- monoclinic Mg4Cd2S5O [Cm]: DFT-HSE06 (remark: doubtful: it includes the strain energy of another functional's geometry) formation energy per atom -1.4 eV/atom
- tetragonal WSe4 [P4/mcc]: SG4 formation energy per atom -0.2 eV/atom
- tetragonal TlLi2AsTe4 [I-42m]: DFT-r2SCAN formation energy per atom -0.5 eV/atom
- orthorhombic Sn2HfGeO8 [Cmm2]: DFT (LDA) (remark: doubtful: it includes the strain energy of another functional's geometry) formation energy per atom -2.4 eV/atom
- orthorhombic Al2GaBAs4 [Amm2]: LAK (remark: doubtful: it includes the strain energy of another functional's geometry) formation energy per atom -0.3 eV/atom
- hexagonal Mo3Ta4 [P6/mmm]: DFT-PBEsol formation energy per atom 0.0 eV/atom
- Ga3B2NAs4 [R3m]: DFT-r2SCAN formation energy per atom -0.1 eV/atom
- Zr3P2O3 [Cmcm]: DFT-r2SCAN formation energy per atom -2.3 eV/atom
- MgCdZn2S4 [I-42m]: rMS-RPBEl formation energy per atom -0.8 eV/atom
- tetragonal ScY2MgO [P4/mmm]: DFT-r2SCAN formation energy per atom -1.3 eV/atom
- monoclinic Mg2Si2PSb3 [C2]: DFT-HSE06 formation energy per atom -0.2 eV/atom
- hexagonal PdPtLa2P2 [P-6m2]: DFT-HSE06 (remark: doubtful: it includes the strain energy of another functional's geometry) formation energy per atom -1.6 eV/atom
- trigonal W3Ta2C2N3 [P3m1]: r2SCAN+SOC formation energy per atom -0.6 eV/atom
- tetragonal Hg2CdTe3 [I-4m2]: PBEsol+D3(BJ) (remark: doubtful: it includes the strain energy of another functional's geometry) formation energy per atom -0.1 eV/atom
- hexagonal Mo3N [P6322]: rev-vdW-DF2 formation energy per atom -0.3 eV/atom
- tetragonal AlAu2In [P4/mmm]: DFT-HSE06 formation energy per atom -0.1 eV/atom
- MgWS4 [P2/c]: DFT-r2SCAN formation energy per atom -0.8 eV/atom
- monoclinic WTa2GeSi5 [C2]: PET-OMat-S (machine-learned potential) formation energy per atom -0.3 eV/atom
- monoclinic Sc6As3Te2Se [C2/m]: DFT-r2SCAN formation energy per atom -1.6 eV/atom
- orthorhombic PbGe3Si6 [Imm2]: DFT-HSE06 formation energy per atom 0.1 eV/atom
- BaPdP [P63/mmc]: DFT-HSE06 (remark: doubtful: it includes the strain energy of another functional's geometry) formation energy per atom -1.1 eV/atom
- tetragonal SbSeO [I4/mmm]: DFT-r2SCAN formation energy per atom -0.7 eV/atom
- Sr2Rh [Fm-3m]: optB88-vdW formation energy per atom -0.2 eV/atom
- rhombohedral Cd7S5Se2 [R3m]: DFT-r2SCAN formation energy per atom -0.8 eV/atom
- orthorhombic Al2In3NSb4 [Imm2]: SevenNet-l3i5 (machine-learned potential) formation energy per atom -0.1 eV/atom
- hexagonal AgLaAs [P63/mmc]: DFT-HSE06 formation energy per atom -0.9 eV/atom
- orthorhombic TlMgLiO3 [Imm2]: DFT-PBEsol formation energy per atom -1.7 eV/atom
- orthorhombic MoTiSi2 [Immm]: rev-vdW-DF2 formation energy per atom -0.3 eV/atom
- orthorhombic Al3Ca2 [Fdd2]: optB88-vdW formation energy per atom -0.4 eV/atom
- trigonal HgYCsBr6 [P312]: PET-OMAD-S+D3(BJ) (machine-learned potential) (remark: doubtful: it relaxed to a cell whose proportions differ from the given one's by over 8%) formation energy per atom -1.6 eV/atom
- Ca4Sn2TeSe5 [C2/m]: DFT-HSE06 formation energy per atom -1.5 eV/atom
- MgCdS2 [R3m]: MACE-MPA-0 (machine-learned potential) formation energy per atom -1.0 eV/atom